Computed values

* monoclinic MnPt₂Cu₆ (C2/m), (100) facet, 10.5 Å film: r2SCAN+rVV10 (remark: not the ground state; doubtful: it includes the strain energy of another functional's geometry) surface energy per unit area 2.2 J/m2
* tetragonal Sr₂PdGa₁₀ (I4/mmm), (101) facet, 4.3 Å film: PET-OMAD-S (machine-learned potential) surface energy per unit area 0.8 J/m2
* tetragonal TiNb₂B₂ (P4/mbm), (101) facet, 11.5 Å film: MACE-MPA-0 (machine-learned potential) surface energy per unit area 3.1 J/m2
* rhombohedral Co₄PtNi₂ (R3m), (112̄0) facet, 5.1 Å film: PBEsol (remark: doubtful: the cell isn't fully relaxed) surface energy per unit area 2.5 J/m2
* hexagonal Ti₅In (P6̄2m), (101̄0) facet, 4.4 Å film: MACE-MPA-0 (machine-learned potential) surface energy per unit area 1.8 J/m2
* orthorhombic FeAl (iron monoaluminide) (Imma), (110) facet, 9.6 Å film: r2SCAN+rVV10 surface energy per unit area 2.3 J/m2
* Pt2Ni (I4/mmm), (001) surface, 5.5 Å film: HSE06 (remark: doubtful: it includes the strain energy of another functional's geometry) surface energy per unit area 1.6 J/m2
* hexagonal CoNiCu₂ (P6̄m2), (112̄0) facet, 6.2 Å film: r²SCAN surface energy per unit area 2.2 J/m2
* SrIrCuZn (R3m), (11-20) surface, 6.4 Å film: PET-MAD-S 1.6 (machine-learned potential) surface energy per unit area 1.2 J/m2
* tetragonal BaScAu (P4/nmm), (100) facet, 12.0 Å film: rev-vdW-DF2 (remark: doubtful: it includes the strain energy of another functional's geometry) surface energy per unit area 0.8 J/m2
* Ti3MoGa2 (Cmmm), (100) surface, 8.5 Å film: TM (remark: doubtful: it includes the strain energy of another functional's geometry) surface energy per unit area 2.5 J/m2
* hexagonal Pd₃Ni₃Ge₂Si (P6̄2m), (101̄0) facet, 5.4 Å film: r²SCAN surface energy per unit area 1.6 J/m2
* UNCl (P4/nmm), (100) surface, 7.6 Å film: PBEsol surface energy per unit area 1.0 J/m2
* rhombohedral ordered Mg₀.₂₅Cd₀.₂₅Zn₀.₅Te (R3m), (112̄0) facet, 6.6 Å film: r2SCAN+D3(BJ)-ATM (remark: doubtful: it includes the strain energy of another functional's geometry) surface energy per unit area 0.4 J/m2
* monoclinic Nb₄Au (C2/m), (100) facet, 13.4 Å film: HSEsol (remark: doubtful: it includes the strain energy of another functional's geometry) surface energy per unit area 3.7 J/m2
* tetragonal Sc₅SnBi₄ (I4/m), (001) facet, 8.9 Å film: r2SCAN+D3(BJ)+SOC (remark: doubtful: it includes the strain energy of another functional's geometry) surface energy per unit area 0.8 J/m2
* hexagonal Zr₄SnC₂Se (P6̄m2), (112̄0) facet, 8.5 Å film: PET-MAD-S 1.6 (machine-learned potential) surface energy per unit area 2.1 J/m2
* monoclinic Sc₂NO (C2/c), (001) facet, 6.7 Å film: r2SCAN+D3(BJ) surface energy per unit area 1.7 J/m2
* trigonal MnNi₃Ga₂ (P3̄m1), (101̄0) facet, 7.0 Å film: PBEsol surface energy per unit area 1.9 J/m2
* trigonal Co₄PdNi (P3m1), (112̄0) facet, 5.1 Å film: r²SCAN surface energy per unit area 2.2 J/m2
* PbO2 (C2/m), (001) surface, 8.4 Å film: r²SCAN surface energy per unit area 0.9 J/m2
* tetragonal Sc₃Ir₂Ni (P4/mmm), (101) facet, 9.0 Å film: PBEsol surface energy per unit area 2.2 J/m2
* NiB (I41/amd), (110) surface, 6.2 Å film: r2SCAN+rVV10 surface energy per unit area 1.9 J/m2
* MgZr2Pt (P4mm), (110) surface, 11.7 Å film: r²SCAN surface energy per unit area 1.5 J/m2